Task: estimate the r2SCAN+rVV10 result for a Si dangling bond (backed by two C and one N) near the interface of nitrided SiO2 on 4H-SiC(11-20) (0.6 Å into the 4H-SiC from interface 2, total charge 0, reaction: Si• + H2O → Si-OH + H) (remark: one path at one site in one model; the bonds that change differ from those named; an end point may not be fully relaxed; the reactants have a lower arrangement; not checked against measurements).
Answer: IS energy referenced to the separated reactants, neutral dangling bond and gas-phase H₂O -0.41 eV

Q: What does hybrid DFT (HSE06) give for a near-interface Si dangling bond backed by three O, SiO₂ on Si₀.₇₅Ge₀.₂₅(110) strained to Si (4.3 Å into the amorphous SiO2 from interface 2, total charge 0, reaction: Si• + H2O → Si-OH + H) (remark: one path at one site in one model; an end point may not be fully relaxed; not checked against measurements)?
A: The IS energy referenced to the separated reactants, neutral dangling bond and gas-phase H₂O is 0.10 eV, the TS energy referenced to the separated reactants, neutral dangling bond and gas-phase H₂O is 0.33 eV and the E_FS − E(DB⁰) − E(H₂O, gas) is -0.50 eV.

Task: estimate the RPBE result for a Si dangling bond (backed by two Si and one O) near the interface of SiO2 on Si(001) (1.2 Å into the Si from interface 1, total charge 0, reaction: Si• + H2O → Si-OH + H) (remark: one path at one site in one model; the released atom ends up bonded, not free; an end point may not be fully relaxed; the path dips below its start; not checked against measurements).
Answer: IS energy referenced to the separated reactants, neutral dangling bond and gas-phase H₂O 0.28 eV

Task: estimate the LC-ωPBE result for Si dangling bond with two Si and one O back bonds near the Si(001)/Al₂O₃ interface (0.6 Å into the Si from interface 2, the lower (001) face of Si against Al2O3, total charge 0, reaction: Si• + H2O → Si-OH + H) (remark: one path at one site in one model; the molecule starts bonded to another atom; the released atom ends up bonded, not free; an end point may not be fully relaxed; not checked against measurements).
Answer: IS energy referenced to the separated reactants, neutral dangling bond and gas-phase H₂O -0.93 eV